## Zn3CsF9 (P6/mmm, hexagonal)
DFT-r2SCAN results
occupation n_5p per Cs atom: 6.0
occupied Cs 5p band center relative to the Fermi level: -4.61 eV
occupation n_3d per Zn atom: 9.7
occupied Zn 3d band center relative to the Fermi level: -4.21 eV
occupation n_2p per F atom: 5.7
occupied F 2p band center relative to the Fermi level: -2.10 eV

## RuMg3La (P21/m, monoclinic)
DFT-r2SCAN results
occupation n_5d per La atom: 2.7
occupied La 5d band center relative to the Fermi level: -2.07 eV
occupation n_4f per La atom: 0.3
occupied La 4f band center relative to the Fermi level: -1.61 eV
occupation n_4d per Ru atom: 7.7
occupied Ru 4d band center relative to the Fermi level: -1.93 eV

## CH5NaO6P2 (P21/c, monoclinic)
r2SCAN+rVV10 results
occupation n_2p per O atom: 5.0
occupied O 2p band centre relative to the VBM: -2.55 eV

## CoTeSe (P213)
DFT-r2SCAN results
occupation n_4p per Se atom: 4.5
occupied Se 4p band center relative to the Fermi level: -4.34 eV

## LuNaAs2O7 (C2, monoclinic)
DFT-r2SCAN results
occupation n_4p per As atom: 1.2
occupied As 4p band centre relative to the VBM: -4.44 eV
occupation n_2p per O atom: 5.0
occupied O 2p band centre relative to the VBM: -2.04 eV

## MgNi6Zn5 (Immm)
DFT-r2SCAN results
occupation n_3d per Ni atom: 9.1
occupied Ni 3d band center relative to the Fermi level: -1.75 eV
occupation n_3d per Zn atom: 10
occupied Zn 3d band center relative to the Fermi level: -7.39 eV

## C14H14N2O2S (P-1)
r2SCAN+rVV10 results
occupation n_2p per C atom: 2.8
occupied C 2p band centre relative to the VBM: -5.21 eV
occupation n_1s per H atom: 0.7
occupied H 1s band centre relative to the VBM: -6.21 eV
occupation n_2p per O atom: 4.4
occupied O 2p band centre relative to the VBM: -4.23 eV

## Pd3Ca2 (Immm, orthorhombic)
DFT-r2SCAN results
occupation n_4d per Pd atom: 9.6
occupied Pd 4d band center relative to the Fermi level: -2.73 eV